Calculated properties

Crystal; System; Functional; Remark; Result
amorphous In-Ga oxide (In:Ga = 3:1); "O atom (bonded to 3 In; 3.36 Å from the defect) at interstitial H (charge -1; as H on metal; nearest metals In at 1.9 Å, In at 2.0 Å, In at 3.2 Å, In at 3.4 Å and In at 3.5 Å)"; LAK on r2SCAN geometries; "such values missed their lab check; a learned potential made the glass; usually not the lowest form at this charge"; NQCC C_Q for ¹⁷O 4.69 MHz
amorphous In-Zn oxide (In:Zn = 2:1); "O atom (bonded to 3 In; 3.11 Å from the defect) at interstitial H (charge -1; as H on metal; nearest metals In at 1.9 Å, In at 2.1 Å, In at 3.6 Å, In at 3.7 Å and In at 3.8 Å)"; HSE06 on r2SCAN geometries; "such values missed their lab check; a learned potential made the glass; usually not the lowest form at this charge"; NQCC C_Q for ¹⁷O 4.97 MHz
amorphous Ga-Zn oxide (Ga:Zn = 1:2); O atom (bonded to 1 Ga and 3 Zn at 1.84 to 2.12 Å), defect-free, quenched sample 2; HSE06 on r2SCAN geometries; "such values missed their lab check; a learned potential made the glass"; NQCC C_Q for ¹⁷O -4.39 MHz
amorphous InGaZnO4 (a-InGaZnO4); "O atom (bonded to 2 In and 1 Ga; 2.78 Å from the defect) at an O vacancy holding two H (charge 0; as two H on metals; the missing O was bonded to 3 In and 1 Zn; nearest metals In at 2.1 Å, In at 2.3 Å, Zn at 2.3 Å, In at 2.4 Å and Zn at 2.9 Å)"; LAK on r2SCAN geometries; "such values missed their lab check; a learned potential made the glass; includes a lasting rearrangement of the glass"; NQCC C_Q for ¹⁷O 3.07 MHz
amorphous oxide with a metal composition of In:Ga:Zn = 1:3:2; "O atom (bonded to 2 Ga and 1 Zn; to 1 In, 2 Ga and 1 Zn without the defect; 2.48 Å from the defect) at an O vacancy holding two H (charge 0; as two H on metals; the missing O was bonded to 2 In and 1 Ga; nearest metals In at 1.8 Å, Ga at 1.8 Å, In at 2.3 Å, Ga at 3.1 Å and Ga at 3.2 Å)"; r2SCAN meta-GGA; "such values missed their lab check; a learned potential made the glass"; "NQCC C_Q for ¹⁷O 4.25 MHz; EFG tensor asymmetry 0.56"
amorphous oxide with a metal composition of In:Ga:Zn = 3:1:2; "O atom (bonded to 4 In; 3.05 Å from the defect) at an O vacancy holding one H (charge -1; as H on metal; the missing O was bonded to 2 In, 1 Ga and 1 Zn; nearest metals Zn at 1.9 Å, Ga at 2.0 Å, In at 2.1 Å, In at 2.4 Å and Ga at 3.4 Å)"; LAK on r2SCAN geometries; "such values missed their lab check; a learned potential made the glass; it may ionize in a larger cell; metals trap two of the electrons, and in HSE06 such forms are almost never as stable as charge +1; the sign means little, as η is near 1"; NQCC C_Q for ¹⁷O 1.97 MHz
amorphous oxide with a metal composition of In:Ga:Zn = 1:1:2; O atom (bonded to 1 Ga and 3 Zn at 1.90 to 2.04 Å), defect-free quenched configuration #4; r2SCAN meta-GGA; "such values missed their lab check; a learned potential made the glass"; "NQCC C_Q for ¹⁷O -3.20 MHz; EFG tensor asymmetry 0.85"
amorphous oxide with a metal composition of In:Ga:Zn = 3:2:1; O atom (bonded to 2 In, 1 Ga and 1 Zn at 2.02 to 2.18 Å), defect-free quenched configuration #2; LAK on r2SCAN geometries; "such values missed their lab check; a learned potential made the glass"; NQCC C_Q for ¹⁷O -2.78 MHz
amorphous In-Ga-Zn oxide (In:Ga:Zn = 3:1:1); "O atom (bonded to 1 In, 1 Ga and 1 Zn; 2.82 Å from the defect) at an O vacancy holding one H (charge +1; as H on metal; the missing O was bonded to 1 In and 3 Zn; nearest metals In at 2.0 Å, Zn at 2.1 Å, Zn at 2.2 Å, Zn at 2.7 Å and Zn at 3.2 Å)"; r2SCAN meta-GGA; "such values missed their lab check; a learned potential made the glass"; "NQCC C_Q for ¹⁷O 4.23 MHz; EFG tensor asymmetry 0.73"
non-crystalline In-Zn oxide of metal composition In:Zn = 1:1; O atom (bonded to 2 In and 2 Zn at 1.98 to 2.38 Å), defect-free quenched configuration #3; LAK on r2SCAN geometries; "such values missed their lab check; a learned potential made the glass"; NQCC C_Q for ¹⁷O 1.71 MHz
amorphous In-Ga-Zn oxide (In:Ga:Zn = 10:1:1); "O atom (bonded to 3 In and 1 Ga; 3.41 Å from the defect) at interstitial H (charge +1; as a hydroxyl; nearest metals In at 2.6 Å, In at 2.6 Å, Ga at 2.7 Å, In at 3.1 Å and Zn at 3.2 Å)"; LAK on r2SCAN geometries; "such values missed their lab check; a learned potential made the glass"; NQCC C_Q for ¹⁷O 2.06 MHz
amorphous oxide with a metal composition of In:Ga:Zn = 2:1:1; O atom (bonded to 1 In, 1 Ga and 1 Zn at 1.82 to 2.11 Å), defect-free quenched configuration #1; LAK on r2SCAN geometries; "such values missed their lab check; a learned potential made the glass"; NQCC C_Q for ¹⁷O 1.99 MHz
non-crystalline In-Ga oxide of metal composition In:Ga = 1:1; "O atom (bonded to 4 In; 3.32 Å from the defect) at interstitial H (charge +1; as a hydroxyl; nearest metals Ga at 2.5 Å, Ga at 2.7 Å, In at 2.7 Å, In at 2.7 Å and Ga at 2.8 Å)"; HSE06 on r2SCAN geometries; "such values missed their lab check; a learned potential made the glass"; NQCC C_Q for ¹⁷O 1.83 MHz
amorphous Ga-Zn oxide (Ga:Zn = 5:1); "O atom (bonded to 3 Ga; 3.90 Å from the defect) at an O vacancy holding two H (charge +2; as one H on metal and a hydroxyl; the missing O was bonded to 3 Ga; nearest metals Ga at 1.8 Å, Ga at 1.9 Å, Ga at 2.2 Å, Ga at 3.4 Å and Ga at 3.7 Å)"; HSE06 on r2SCAN geometries; "such values missed their lab check; a learned potential made the glass"; NQCC C_Q for ¹⁷O 4.70 MHz
non-crystalline Ga-Zn oxide of metal composition Ga:Zn = 2:1; "O atom (bonded to 3 Ga; 3.14 Å from the defect) at interstitial H (charge +1; as a hydroxyl; nearest metals Ga at 2.2 Å, Ga at 2.3 Å, Ga at 2.6 Å, Ga at 2.8 Å and Ga at 3.4 Å)"; HSE06 on r2SCAN geometries; "such values missed their lab check; a learned potential made the glass"; NQCC C_Q for ¹⁷O 4.55 MHz
non-crystalline In-Zn oxide of metal composition In:Zn = 5:1; "O atom (bonded to 4 In; 2.63 Å from the defect) at interstitial H (charge -1; as H on metal; nearest metals In at 1.9 Å, In at 2.0 Å, In at 2.7 Å, In at 2.9 Å and In at 3.4 Å)"; LAK on r2SCAN geometries; "such values missed their lab check; a learned potential made the glass; usually not the lowest form at this charge; includes a lasting rearrangement of the glass"; NQCC C_Q for ¹⁷O 2.76 MHz